Calculated properties

DFT-PBEsol run on tetragonal LiAg3Cl4 in I-42m finished: hole mass (harmonic mean over directions) = 1.165 m_e, shear modulus (Hill average) = 3.30 GPa, Young's modulus (Hill average) = 9.59 GPa, elastic constant C11 = 35.69 GPa, elastic constant C12 = 32.17 GPa
DFT-r2SCAN run on orthorhombic CdZn4S3Te2 in Imm2 finished: hole mass (harmonic mean over directions) = 0.538 m_e
DFT-r2SCAN run on monoclinic Cd2Zn4SSe5 in Cm finished: hole mass (harmonic mean over directions) = 0.325 m_e
optPBE-vdW run on rhombohedral Pb4SSe2Te in R3m (remark: doubtful) finished: hole mass (harmonic mean over directions) = 0.134 m_e